With DD-RSH-CAM, we obtain for La on Ga's site in luzonite Ga3AlAs4 (P-43m) (an ordered alloy) a distance between La and its nearest neighbor As in the 0 charge state of 2.82 Å and a magnitude of the La displacement from its lattice site for defect charge 0 of 0.36 Å.

With BEEF-vdW on rescaled rev-vdW-DF2 geometries, we obtain for subsurface H interstitial at the Si-terminated ZrSi2(021) surface (axes c < a < b, the most weakly bound atom of an adsorbed layer of 9.8 H atoms/nm² (6 per cell), with the others left on the surface, most stable site 2.58 to 5.16 Å deep) (remark: the same calculation in rev-vdW-DF2 missed its lab check on pure metals) a ΔE relative to on-surface H of 1.14 eV.

With transition-state theory on RPBE with PBEsol's prefactor, we obtain for a single F adatom on V(110) (remark: the same calculation in r2SCAN+rVV10 missed its lab check on barriers; the program warned about an electronic state; the slab's magnetism may be an artefact; only a scale, as the barrier is under 3 kT) a jump rate per path along the easiest diffusion direction at 400 °C of 4.2e+11 s⁻¹.

With BEEF-vdW on rev-vdW-DF2 geometries, we obtain for an ordered monolayer of the sulfonic acid C8H18O3S (R-SO3H → RSO3* + H*, R = octyl, H* on a surface anion) on bare α-Al2O3(1-102) (2.74 molecules per nm², 2 per cell) (remark: this kind of calculation missed its lab check; such changes were mostly too negative) a vacuum level shift ΔE_vac on coating, excluding band bending of -0.19 eV.

With DFT-LDA, we obtain for P42/nmc tetragonal Hf0.75Zr0.25O2, Al on 6.25% of cation sites, compensating O vacancies on 1.56% of O sites (σ = 0, single SQS configuration, Hf23Zr7Al2O63) (remark: not checked against measurements; the tetragonal cell is distorted, and is tetragonal only on average; the cell is held, and may deform if free) a one third of the trace of the optical dielectric tensor of 5.14.

With rev-vdW-DF2, we obtain for Rh(111) with subsurface interstitial O (weakest-bound of 8 O_ads per cell (14.2 nm⁻²) taken to its lowest-energy O_sub site ≤ 2.15 Å deep, the rest remaining O_ads) a max. host atom displacement (combined effect of all O in the cell) of 0.49 Å and an energy needed to deform the host lattice to accommodate all O atoms in the cell of 2.40 eV.

With r2SCAN ΔSCF on r2SCAN+rVV10 geometries, we obtain for an N atom (in C6H14N; bonded to 2 C, and to In of the surface) of the adsorbed product of the step SiH3(NiPr2) → SiH3* + NiPr2* on clean (110) surface of InAs (0.64 nm⁻² coverage) (remark: its lab check passed, but had no case like this; the product may have lower forms) a N 1s BE (vs. E_vac of the adsorbate-free surface, one-point calibration to experiment) of 401.25 eV.

Calculations on an adsorbed Ti monomer on Cu(100) stretched biaxially by 3% with transition-state theory on r2SCAN+rVV10 (remark: not checked against measurements; the prefactor is assumed, and may be tenfold off) yield a rate per path of the adatom exchange mechanism with a surface-layer atom at 25 °C of 5300 s⁻¹, a rate per path of the adatom exchange mechanism with a surface-layer atom at 100 °C of 310000 s⁻¹, a rate per path of the adatom exchange mechanism with a surface-layer atom at 250 °C of 3.3e+07 s⁻¹ and a rate per path of the adatom exchange mechanism with a surface-layer atom at 400 °C of 4.3e+08 s⁻¹.

With CCSD(T)//ωB97X-D3(BJ), we obtain for the gas-phase dissociation ScCl3(NHMe2) → ScCl2(NHMe2) + Cl (remark: not checked against measurements) a bond dissociation energy at 0 K of 5.56 eV.

With r2SCAN+rVV10, we obtain for the ligand transfer Cl* + Hdmae → dmae* + HCl (dmae = 2-dimethylaminoethoxide), which hands dmae to a top Hf atom (originally bonded to 4 O and 3 Cl) on Cl-terminated (-111) surface of monoclinic HfO2 with 9.2 Cl atoms per nm² (surface unit cell of 1.31 nm²) (remark: a far lower form of the product probably exists; includes the strain of a crowded layer) a difference in zero-point vibrational energy between the separated products and the separated reactants of -0.04 eV.

With r2SCAN-D4/SMD//B3LYP-D4, we obtain for Si–Si scission by NH2O⁻(aq) at SiH(OH)-Si in a Si(100) cluster model (edge site, H-terminated Si10 cage) (associative attack at 1 molar etchant, with 3 more water molecules included explicitly) (remark: this method missed its lab check) a free energy of activation ΔG_act (25 °C, max. rise from reactants or any prior minimum) of 40.6 kJ/mol and a log10 of the reaction rate per bond in 1/s from the Eyring equation at 25 °C with 1 M etchant of 5.7.

Calculations on In on Ga's site next to Mg on Ga's site in wurtzite GaN (P63mc) (charge 0, spin 1/2, about C1 symmetry, nucleus: N with 2 Ga at 1.89 Å, 1 Mg at 2.03 Å and 1 In at 2.07 Å, 3.24 Å from the atom with the most spin) with HSE (remark: may not be the lowest state of this charge; the cell is far too small for this state; sensitive to the k-mesh) yield a smallest-magnitude principal value of the ¹⁴N hyperfine tensor of -1.16 MHz, a nitrogen-14 hyperfine interaction tensor eigenvalue with the middle absolute value of -1.17 MHz, a largest-magnitude principal value of the ¹⁴N hyperfine tensor of 5.38 MHz and a core contribution to A_iso(¹⁴N) of -2.21 MHz.

Calculations on Ca on Y's site next to F on O's site in cubic Y2O3 (Ia-3) (charge -1, spin 1/2, on the Y site with 6 O at a mean 2.28 Å, about C1 symmetry, nucleus: Ca with 5 O at 2.27 to 2.38 Å and 1 F at 2.30 Å, part of the defect, 4.24 Å from the atom with the most spin) with HSE (remark: the isotropic part lacks core polarization) yield an A_iso(⁴³Ca) of -1.88 MHz and an anisotropic ⁴³Ca hyperfine constant b (A∥ = a + 2b) of -0.09 MHz.

Calculations on an ordered monolayer of the phosphonic acid C11H26NO3P (R-PO(OH)2 → RPO3H* + ½ H2, R = 11-aminoundecyl) on (110) face of bare tungsten (coverage 4.72 molecules nm⁻², 1 per surface cell) with r2SCAN+rVV10 on rev-vdW-DF2 geometries (remark: not checked against measurements) yield an energy change per molecule on reaction of the gas with the uncoated surface (negative if energy is released) of -4.07 eV and a surface work function prior to functionalisation of 5.02 eV.

Calculations on interstitial sulfur (S_i) diffusion in sinoite (disilicon dinitride oxide) (path: the lowest for long-range travel along one line, charge 0) with r²SCAN (remark: not checked against measurements) yield a barrier height for migration of 0.60 eV.

With optB88-vdW on rev-vdW-DF2 geometries, we obtain for an ordered monolayer of the alkyne C14H26 (R-C≡CH → RCC* + ½ H2, R = dodecyl) on (111) face of bare silver (coverage 5.56 molecules nm⁻², 2 per surface cell) (remark: not checked against measurements; noisy by about 0.05 eV) a surface work function prior to functionalisation of 4.79 eV.

With r²SCAN, we obtain for Sb at the Σ9 symmetric tilt boundary with GB plane (221) and tilt axis [1-10] in bcc Mo (replacing the least crowded molybdenum atom, one solute atom for every 0.89 nm²) (remark: this method missed its lab check) a segregation energy ΔE_seg from a bulk Mo substitutional site (negative if bound) of -1.12 eV.

Calculations on the reaction Ru(CH2CHCH2)2(cod)* → Ru(CH2CHCH2)(cod)* + CH2CHCH2* on Ru(0001) precovered with 7.5 NH per nm² (1.59 nm² cell, cod: 1,5-cyclooctadiene) with harmonic transition-state theory on rev-vdW-DF2 (remark: this method missed its lab check on clean surfaces' barriers; the layer has a lower arrangement that the search missed; may be too fast, as any rise to the separated fragments isn't counted) yield a log10 kf(200 °C) in s⁻¹ of 0.1, a log10 kf(300 °C) in s⁻¹ of 2.5, a log10 kf(400 °C) in s⁻¹ of 4.1 and a log10 of the probability of reaction per impinging gas molecule at 300 °C, provided the layer does not block it of -8.0.

Calculations on Mn substituting for Ti at the (101) twin boundary in C54 TiSi2 (1.24 solute atoms per nm², with a the shortest axis and c the longest) with r²SCAN (remark: not checked against measurements) yield an E_seg (best site, relative to the matching site in bulk TiSi2, negative if bound) of -0.06 eV.

With PBE0-D3(BJ)/SMD//B3LYP-D4, we obtain for the aqueous cleavage of the Si-Ge bond of Si(GeH3)(OH)2-GeH3 (a cluster model of SiGe) by F⁻ (no further explicit waters, etchant at 1 mol/L, associative path) (remark: this method missed its lab check; with so few waters the separated reactants lie too high, so the etchant seems too reactive) a free energy of the pre-reaction complex with respect to the isolated reactants at 25 °C of -44.0 kJ/mol, a ΔG‡(TS1) vs. separated reactants (Si–F formation, 25 °C) of -16.2 kJ/mol, a G_rel of the 1st intermediate (adduct, T = 25 °C, referenced to separated reactants) of -53.2 kJ/mol, a Gibbs energy of the 2nd intermediate with respect to the infinitely separated reactants at 25 °C (bond ruptured, new group attached to the centre) of -67.6 kJ/mol, a ΔG‡ for H transfer via TS3 measured from the separated reactants at 25 °C of -56.8 kJ/mol and a G_rel of the product complex (25 °C, reference: infinitely separated reactants) of -111.7 kJ/mol.

With ωB97M-V/SMD//B3LYP-D4, we obtain for H2O2/NH3 oxidation of the Ge-H bond in the SiGe cluster model Ge(SiH3)3-H, in water (1 mol dm⁻³ preassociated etchant, 3 further water molecules treated explicitly, oxidation in one elementary step) (remark: this method missed its lab check; probably too high, as this functional overestimates saddles with a long O-O bond) a relative Gibbs energy of the TS referenced to separated reactants (Ge-O forms, H-O forms, Ge-H breaks, O-O breaks, H transfers, 25 °C) of 152.2 kJ/mol.

With GGA-PBEsol, we obtain for substitutional Co on the Al sublattice at the Σ7 (321)/[-111] STGB in CsCl-type RuAl (one segregated atom for every 1.00 nm² of boundary) (remark: not checked against measurements) a change in ideal work of separation per segregant atom, Rice-Wang thermodynamic model, segregant at its most favourable site on either fracture surface (negative if embrittling) of 0.49 eV.

Calculations on an In atom (bonded to 6 O; to 7 O without the defect; 3.67 Å from the defect) at interstitial H (charge -1; as H on metal; nearest metals Ga at 1.6 Å, Zn at 2.6 Å, Ga at 2.8 Å, Zn at 2.9 Å and In at 3.0 Å) in amorphous In-Ga-Zn oxide (In:Ga:Zn = 1:2:1) with LAK on r2SCAN geometries (remark: such values missed their lab check, which had only other elements; a learned potential made the glass; usually not the lowest form at this charge; includes a lasting rearrangement of the glass; the sign means little, as η is near 1) yield a ¹¹⁵In quadrupolar coupling constant C_Q of 207 MHz.

Calculations on the band of the Mo-O stretch of O bonded to Mo and Si (mixed with the Si-O stretch of O bonded to Mo and Si; one mode per cell) at the reacting site before the step O-H* + O-MoO2Cl* → (O)2MoO2* + HCl (earlier: MoO2Cl2 binds at O-H and loses Cl as HCl) on 2×1-reconstructed (100) face of silicon with each row consisting of identically oriented OH–Si–Si–H dimers (1.2 nm² supercell) with r2SCAN+rVV10 yield a harmonic wavenumber of 873 cm⁻¹ and a harmonic freq. (deuterated, H → D) of 873 cm⁻¹.